We ran HSE06 on Ga on Si's site next to Ga on Si's site in diamond cubic Si (space group Fd-3m) (net spin 1 μB at charge -1 and 0 μB at charge -2) (remark: the pair isn't bound at some charges) and found that its mass-weighted lattice relaxation ΔQ between the -1 and -2 charge states is 1.69 amu^½ Å and its maximum atomic displacement between charge states -1 and -2 is 0.11 Å.
When a bilayer of α-In2Se3-type Al2Se3 (fourfold side down) sliding from AbBcA BaAcB to AbBcA CbBaC stacking (sites lettered from the bottom, anions in capitals) is calculated with optB86b-vdW (remark: not checked against measurements; rough, as the gap is nearly or fully closed; sensitive to the choice of valence shells; a change to the β form may be easier than sliding), the sliding barrier (out of AbBcA BaAcB stacking) is 15.67 meV per unit cell, the sliding barrier per area (out of AbBcA BaAcB stacking) is 1.279 meV/Å² and the sliding barrier (out of AbBcA CbBaC stacking) is 13.76 meV per unit cell.
We ran r2SCAN on calcium impurity atoms dissolved in W (space group Im-3m) (remark: this method missed its lab check on differences between solutes) and found that its equilibrium vacancy-mechanism diffusion activation energy Q, measured from its lowest-energy site is 5.05 eV.
When the Cu_i–Ga_Al pair in corundum (Al2O3) (spin-1/2 center with charge +2 and roughly C1 symmetry) is calculated with PBEsol on HSE06 geometries, the total aluminum spin population is 0.00 electrons, the total copper spin population is 0.57 electrons, the total gallium spin population is 0.00 electrons and the total oxygen spin population is 0.43 electrons.
We ran r²SCAN on r²SCAN+rVV10 geometries on HfS2:Ta (space group P-3m1) with Ta substituting 11.1% of Hf, [Ta_Hf] = 1.7×10²¹ cm⁻³ (layered bulk, ordered array of neutral dopants, undoped r2SCAN+rVV10 cell) (remark: not checked against measurements) and found that its (EF − E_CBM)_SOC − (EF − E_CBM)_noSOC for the rigid-band pristine host with the same number of electrons is 0.000 eV.
When an In atom (bonded to 6 O at 2.08 to 2.33 Å) in amorphous 10:1:1 indium-gallium-zinc oxide (quenched sample no. 5, free of defects) is calculated with r2SCAN (remark: such values missed their lab check, which had only other elements; a learned potential made the glass), the ¹¹⁵In quadrupolar coupling constant C_Q is 110 MHz and the asymmetry ηQ of the quadrupole coupling tensor is 0.62.
When a free-standing (011) slab of polar orthorhombic (Pca21) Hf0.5Zr0.5O2 with 8 cation layers (clean slab, biaxial strain of +1.5%, polar axis along c, alternating Hf/Zr layers) is calculated with r²SCAN+rVV10 (remark: not checked against measurements; includes the effect of the field from its faces' net charge; it may have no barrier to the lower form; only metastable), the excess stress per surface in the direction of the 5.33 Å cell edge (positive values tensile) is -2.39 N/m, the excess stress per surface transverse to the 5.33 Å cell edge (positive values tensile) is 3.33 N/m and the per-face excess shear stress magnitude along the 5.33 Å cell vector is 1.65 N/m.
When the reaction Ti-O + HF → Ti-F + H-O of one molecule with one Ti-O bond in SrTiO3 glass (one scissile bond (1.8 Å, chosen for a low TS), attacked Ti center bound to 5 O, leaving-group O to 1 Ti and 3 Sr at 100°, 100° and 106° to the scissile bond) is calculated with r²SCAN+rVV10 (remark: this method missed its lab check on reaction energies; a learned potential made the glass; other bonds change too; the search is unsure in glasses with a metal; the molecule falls apart with no barrier; the attacked bond doesn't fully break), the reaction energy relative to the gas-phase molecule and the pristine glass (negative = exothermic) is -1.72 eV.